First-principles data

According to PBEsol, Au2CdGeS4 in #31 (remark: doubtful) has an extinction coefficient at 589 nm of 0.427. At the TASK level, AgGaSO in Pc (P1 order with 50% unlike pairs) (remark: doubtful) shows an extinction coefficient at 589 nm of 0.044.